r²SCAN+rVV10 run on amorphous Ge3Se3S4 (remark: a learned potential made the glass) finished: specific mass = 3.31 g cm⁻³
r²SCAN+rVV10 run on amorphous IGZO (In:Ga:Zn = 44:28:28) (remark: a learned potential made the glass) finished: specific mass = 6.14 g cm⁻³
r²SCAN+rVV10 run on amorphous Y83Si17 oxynitride with 43% N (remark: a learned potential made the glass) finished: specific mass = 4.89 g cm⁻³
r²SCAN+rVV10 run on amorphous ITO (In:Sn = 64:36) (remark: a learned potential made the glass) finished: specific mass = 6.73 g cm⁻³